Computed values

formula	symmetry	method	remark	compression modulus [GPa]
GeSi4C5	Imm2	PET-OMAD-S (machine-learned potential)	-	206
A15 Mo3Pt	Pm-3n	r²SCAN	-	286
Nb2WCN2	Amm2	PET-OMat-S (machine-learned potential)	-	326
K3La2TbS6	C2/m	GGA-PBEsol	-	42
ScNiF6	R-3	PET-OMat-S (machine-learned potential)	doubtful: the cell is unstable against strain in DFT	25
Mg₆In₂C	P4/mmm	GGA-PBEsol	-	52
ordered Ta₀.₂₅Nb₀.₇₅C	Pm3̄m	SevenNet-0 (machine-learned potential)	-	303
Ga₂Al₂N₃P	P3m1	PET-OMat-S (machine-learned potential)	-	137
SrCu₂O₂	I4₁/amd	GGA-PBEsol	-	84
PtTlF₆	C2/m	rVV10	doubtful: it relaxed to a cell whose proportions differ from the given one's by over 8%	42
Na3LiBr4	Pm-3m	GGA-PBEsol	-	23
Hf₂FePd₉	P3̄m1	MACE-MPA-0 (machine-learned potential)	not the ground state	182